{"formula": "ClF3 on clean GaN(10-10)", "case": "coverage 1.01 per nm², reacted: split into Cl (on N) and 3 × F (on Ga), 3 Cl-F bonds opened", "xc": "r2SCAN+rVV10", "nonlocal dispersion contribution to the adsorption energy [eV]": -0.25}
{"formula": "O3 adsorbate on the W-terminated face of bare WC(0001)", "case": "coverage 1.14 per nm², reacted: split into 3 × O (on W), 2 O-O bonds opened", "xc": "r2SCAN+rVV10", "nonlocal dispersion contribution to the adsorption energy [eV]": -0.32}
{"formula": "Sn(NMe2)4 adsorbed on bare Ti(0001)", "case": "coverage 0.84 per nm², reacted: split into SnC2H6N (on Ti), C2H5N (on Ti), 3 × H (on Ti), C2H6N (on Ti) and C2H4N (on Ti), 3 Sn-N and 3 C-H bonds opened", "xc": "r2SCAN+rVV10", "remark": "may include a change of the slab's magnetic state; the slab's magnetism is unchecked; the slab's magnetism is probably much exaggerated", "nonlocal dispersion contribution to the adsorption energy [eV]": -1.22}
{"formula": "OH adsorbed on AlN(0001), with OH on three in four of the top Al atoms and H2O on the rest", "case": "coverage 1.00 per nm², reacted: OH2 (with H from the surface, unbound)", "xc": "r2SCAN+rVV10", "remark": "the slab has an unscreened polarization field; the surface is metastable, as it has a lower form", "nonlocal dispersion contribution to the adsorption energy [eV]": -0.10}